{"formula": "SnGeCSi₅", "sg": "#16", "case": "-3% uniaxial strain along [001]", "xc": "HSE06", "calculated band gap [eV]": 0.00}